Computed values

| Crystal | Space group | Case | Functional | Remark | ²⁹Si Fermi contact term [MHz] | Axial component b of the ²⁹Si hyperfine tensor (A∥ = a + 2b) [MHz] |
|---|---|---|---|---|---|---|
| 4H-carborundum | - | chlorine–scandium defect pair (Cl_C–Sc_Si), 4H polytype, charge +1, spin 1/2, on the quasi-cubic site of C and the quasi-cubic site of Si, about Cs symmetry, nucleus: Si with 4 C at 1.88 to 1.90 Å, 3.31 Å from the atom with the most spin | r2SCAN on HSE06 geometries | the isotropic part lacks core polarization | -84.3 | -2.07 |
| BN | F-43m | Si on B's site next to a vacancy of B, charge -1, spin 1/2, about Cs symmetry, nucleus: Si with 4 N at 1.62 to 1.74 Å, part of the defect, 3.97 Å from the atom with the most spin | r2SCAN on HSE06 geometries | the isotropic part lacks core polarization | -1.32 | -0.64 |
| diamond cubic Si | Fd-3m | Au on Si's site next to Se on Si's site, charge 0, spin 1/2, about Cs symmetry, nucleus: Si with 3 Si at 2.32 to 2.33 Å and 1 Au at 2.35 Å, 2.35 Å from the atom with the most spin | DD-PBE0 on HSE06 geometries | sensitive to the k-mesh; the isotropic part lacks core polarization | 17.8 | 0.50 |
| θ-aluminum(III) oxide | - | hafnium–silicon defect pair (Hf_Al–Si_Al), charge -1, spin 1/2, on the Al site with 4 O at a mean 1.77 Å and the Al site with 6 O at a mean 1.93 Å, about Cs symmetry, nucleus: Si with 4 O at 1.68 to 2.11 Å, part of the defect, 2.63 Å from the atom with the most spin | hybrid DFT (HSE06) | the isotropic part lacks core polarization | -16.0 | -1.04 |
| β-Si3N4 | P63/m | Re on Si's site, charge +2, spin 1/2, about Cs symmetry, nucleus: Si with 4 N at 1.70 to 1.78 Å, 3.03 Å from the atom with the most spin, mean of 2 alike | DD-PBE0 on HSE06 geometries | the isotropic part lacks core polarization | -22.8 | -2.51 |
| hafnon (hafnium(IV) silicate) | - | manganese replacing hafnium (Mn_Hf), charge -2, spin 5/2, about D2d symmetry, nucleus: Si with 4 O at 1.60 to 1.64 Å, 3.61 Å from the atom with the most spin, mean of 4 alike | r2SCAN on HSE06 geometries | the isotropic part lacks core polarization | -2.57 | -0.40 |
| m-hafnium(IV) oxide | - | carbon–silicon defect pair (C_O–Si_Hf), charge -1, spin 1/2, on the O site with 4 Hf at a mean 2.20 Å, about C1 symmetry, nucleus: Si with 3 O at 1.66 to 1.74 Å and 1 C at 1.85 Å, part of the defect, 1.85 Å from the atom with the most spin | hybrid DFT (HSE06) | this charge is never the stable one; the isotropic part lacks core polarization | 47.3 | -1.45 |
| sinoite (disilicon dinitride oxide) | - | carbon–nitrogen defect pair (C_N–N_O), charge +1, spin 1/2, about C1 symmetry, nucleus: Si with 1 O at 1.64 Å, 2 N at 1.70 to 1.71 Å and 1 C at 2.02 Å, 3.15 Å from the atom with the most spin | r2SCAN on HSE06 geometries | the isotropic part lacks core polarization | -73.8 | -9.63 |
| HfZrO4 | Pc | Al on Hf's site next to Si on Hf's site, polar orthorhombic phase, Hf and Zr in alternate (001) planes, charge 0, spin 1/2, about C1 symmetry, nucleus: Si with 4 O at 1.67 to 1.70 Å, part of the defect, 2.86 Å from the atom with the most spin | r2SCAN on HSE06 geometries | a lower, rearranged state exists; the isotropic part lacks core polarization | 1.52 | -0.40 |
| alpha-quartz SiO2 | P3221 | Ga on Si's site next to Sn on Si's site, charge 0, spin 1/2, about C1 symmetry, nucleus: Si with 4 O at 1.60 to 1.62 Å, 3.79 Å from the atom with the most spin | PBEsol on HSE06 geometries | the isotropic part lacks core polarization | 8.34 | -0.47 |
| zircon (ZrSiO4) | - | oxygen–silicon divacancy (V_O–V_Si), charge -1, spin 1/2, about C1 symmetry, nucleus: Si with 4 O at 1.62 to 1.63 Å, 5.49 Å from the atom with the most spin | hybrid DFT (HSE06) | this charge is never the stable one; the isotropic part lacks core polarization | -0.55 | -0.18 |
| zincblende Si0.5Ge0.5 | - | iron replacing silicon (Fe_Si), an ordered alloy, charge 0, spin 2, about C3v symmetry, nucleus: Si with 4 Ge at 2.40 to 2.42 Å, 3.88 Å from the atom with the most spin, mean of 3 alike | PBEsol on HSE06 geometries | not a gapped ground state in this method; the isotropic part lacks core polarization | -3.67 | -0.38 |
| wurtzite ZnO | P63mc | Ag on Zn's site next to Si on Zn's site, charge +2, spin 1/2, about C1 symmetry, nucleus: Si with 4 O at 1.63 to 1.67 Å, part of the defect, 3.59 Å from the atom with the most spin | hybrid DFT (HSE06) | the isotropic part lacks core polarization | 0.06 | -0.21 |